Within r2SCAN, neutral scandium on the ruthenium site (Sc$_\text{Ru}$) (site 2 of 3) in Sc$_4$VRu$_5$ (P4/mmm) (40-atom cell) (remark: doubtful: the result may have an error that comes from the set-up or the analysis) is found to have an average outward displacement of the defect's nearest neighbors of 0.040 angstrom.
Within r2SCAN, a neutral boron monovacancy (V$_\text{B}$) in ScAl$_2$B$_6$ (P6/mmm) (54-atom cell) is found to have an average outward displacement of the defect's nearest neighbors of 0.077 angstrom and a maximum host-atom displacement of 0.101 angstrom.
Within HSE06, a neutral yttrium monovacancy (V$_\text{Y}$) (site 4 of 4) in YAM (Y$_4$Al$_2$O$_9$) (60-atom cell) is found to have an average outward displacement of the defect's nearest neighbors of 0.213 angstrom and a maximum host-atom displacement of 0.474 angstrom.
A neutral Cu-on-Ru antisite in RuNi6Cu (P4/mmm) (32-atom cell) was studied in PBEsol, where its average outward displacement of the defect's nearest neighbors equals -0.001 angstrom and its maximum host-atom displacement equals 0.005 angstrom.
Within r2SCAN, a neutral Ti-on-W antisite in Ti2WTa2C5 (R3m) (40-atom cell) is found to have an average outward displacement of the defect's nearest neighbors of -0.009 angstrom and a maximum host-atom displacement of 0.099 angstrom.
Within r2SCAN, a neutral platinum monovacancy (V$_\text{Pt}$) (next to 5 Ni and 7 Pt) in Pt$_7$Ni$_5$ (P2/m) (24-atom cell) is found to have an average outward displacement of the defect's nearest neighbors of -0.048 angstrom and a maximum host-atom displacement of 0.144 angstrom.
Within r2SCAN, a neutral magnesium monovacancy (V$_\text{Mg}$) (11-fold site) in SrMg$_6$Zn$_4$ (P$\bar{6}$m2) (33-atom cell) is found to have an average outward displacement of the defect's nearest neighbors of -0.040 angstrom and a maximum host-atom displacement of 0.337 angstrom.
The neutral Va_O defect in double perovskite Ba2CoReO6 (calculated in a cell of 40 atoms) was studied in r2SCAN (remark: not the ground state; doubtful), where its average outward displacement of the defect's nearest neighbors equals -0.002 angstrom and its maximum host-atom displacement equals 0.083 angstrom.
A neutral tungsten monovacancy (V$_\text{W}$) (next to 3 Mo, 2 Nb and 3 W) in NbW$_4$Mo (P3m1) (36-atom cell) was studied in r2SCAN, where its average outward displacement of the defect's nearest neighbors equals -0.035 angstrom and its maximum host-atom displacement equals 0.077 angstrom.
Within r2SCAN, neutral palladium on the gold site (Pd$_\text{Au}$) in Sc$_4$PdAu$_2$Ga (R$\bar{3}$m) (32-atom cell) is found to have an average outward displacement of the defect's nearest neighbors of -0.012 angstrom and a maximum host-atom displacement of 0.215 angstrom.
Neutral indium on the aluminum site (In$_\text{Al}$) in In$_2$GaAlP$_4$ (Pc) (32-atom cell) was studied in r2SCAN, where its average outward displacement of the defect's nearest neighbors equals 0.140 angstrom and its maximum host-atom displacement equals 0.150 angstrom.
Neutral strontium on the indium site (Sr$_\text{In}$) (next to 11 In and 1 Sr) in SrIn$_8$ (I4/mmm) (27-atom cell) was studied in PBEsol, where its average outward displacement of the defect's nearest neighbors equals 0.136 angstrom and its maximum host-atom displacement equals 0.746 angstrom.